Calculated properties

Ca2TaMoO6 [P21/m] by r2SCAN+U → minimum Ta–O interatomic distance 1.97 Å, minimum Mo–O interatomic distance 2.07 Å, minimum Ca–O interatomic distance 2.26 Å
NBrCl [P-1] by r2SCAN+rVV10 → electron effective mass at 10° from [11−1] 0.65 m₀, electron effective mass at 23° from [1−10] 2.7 m₀, electron effective mass at 15° from [101] 27 m₀
ZnSnSi4O10 [P4/ncc, No. 130] by HSE → computed smallest direct band-gap energy Eg,dir 4.18 eV, computed Eg^SOC 4.15 eV, computed SOC-corrected minimum direct gap 4.15 eV
BaFeN2 [C2/c, No. 15] by r²SCAN → Ba-5d N(EF) per eV per Ba atom 0.086, Fe-3d N(EF) per eV per Fe atom 0.32, N-2p N(EF) per eV per N atom 0.26